Formula	Symmetry	Case	Functional	Remark	Result
Ti3Ni	Cmcm	(001) surface, 6.1 Å film	r2SCAN	-	calculated electronic band gap 0.0 eV
intermetallic NbW	Cmmm	(010) face, 4.5 Å thin film	LDA+SOC	-	calculated electronic band gap 0.0 eV
Zr2Si2TeSe	P4mm	-	PET-OMat-S (machine-learned potential)	-	elastic constant C$_{44}$ 41.11 GPa; Voigt-Reuss-Hill Poisson ratio ν$_{VRH}$ 0.170
yttrium scandium nitride YScN$_2$	I4$_1$/amd	(001) face, 9.3 Å thin film	HSE06	-	mean NN distance 2.227 angstrom; slab thickness between the outermost nuclei 7.102 angstrom; minimum nearest-neighbour distance 2.088 angstrom
intermetallic AgZn$_4$In	F$\bar{4}$3m	Cd substituting for Zn (Cd$_{Zn}$), 1 of 16 replaced	HSEsol	doubtful	DOS within ~0.4 eV of E$_F$ 0.230 states/eV per atom
intermetallic V$_3$W$_3$Mo$_2$	Immm	-	r2SCAN-L	-	DOS within ~0.2 eV of E$_F$ 0.569 states/eV per atom
intermetallic CrIr$_3$	Pm$\bar{3}$m	Ru substituting for Cr (Ru$_{Cr}$), 1 of 8 replaced	HSE06	doubtful	total magnetic moment per cell 12.12 μB
cadmium manganese bromide CdMn$_2$Br$_6$	C2/m	-	HSE06	-	net spin moment 1.1 Bohr magnetons per atom
PdNi5	P-3m1	(10-10) surface, 11.0 Å film	r2SCAN	-	net spin moment 0.7 Bohr magnetons per atom
CdAg$_2$GeSe$_2$Te$_2$	Fmm2	(110) face, 6.1 Å thin film	HSE06	-	calculated electronic band gap 1.7 eV
GaAl3P2As2	Amm2	-	r2SCAN	-	compression modulus 82 GPa
LaSeO3F	P21/m	-	SevenNet-l3i5+D3(BJ) (machine-learned potential)	without LO-TO splitting	highest Γ-point phonon frequency 806 cm^-1